Computed values

compound  case  method  remark  energy of the molecule beside the bond before it reacts (relative to the free gas and the empty glass) [eV]
La2Si2O7 (amorphous)  reaction Si-O + H2S → Si-SH + H-O of one molecule with one Si-O bond, a single typical 1.66 Å bond between the attacked Si (bound to 4 O) and the leaving O (bound to 2 Si, bond angle 118°)  rev-vdW-DF2 on r2SCAN+rVV10 geometries  not checked against measurements; a learned potential made the glass; other bonds change too; the search is unsure in glasses with a metal  1.56
GeSe (amorphous)  reaction Ge-Se + HCl → Ge-Cl + H-Se of one molecule with one Ge-Se bond, cleavage of one 2.41 Å bond selected for a low-lying TS, attacked Ge coordinated to 1 Se and 3 Ge, departing Se to 2 Ge, bond angle 113° at that Se  PBE0-D3(BJ) on r2SCAN+rVV10 geometries  not checked against measurements; a learned potential made the glass  -0.61